First-principles data

Task: estimate the r2SCAN+U+rVV10 result for MnBr<sub>2</sub> (space group Pn-3m, no. 224).
Answer: volume 32 Å³ per atom